When the gas-phase ligand transfer Ir(acac)(CO)2 + TiCl4 -> IrCl(CO)2 + Ti(acac)Cl3 (acac: acetylacetonate) is calculated with ωB97X-D3(BJ), the Ir–O interatomic distance for the bond that reacts in the first reactant is 2.04 Å, the Mayer's bond order for the reacting iridium-oxygen bond in the first-listed reactant is 0.94, the Ir Hirshfeld charge (first reactant) is 0.09 e, the d(Ti–Cl) of the reacting bond in the second reactant is 2.16 Å, the Mayer bond order in reactant 2 of the Ti–Cl bond involved in the reaction is 1.20 and the Hirshfeld charge on Ti in the second reactant is 0.42 e.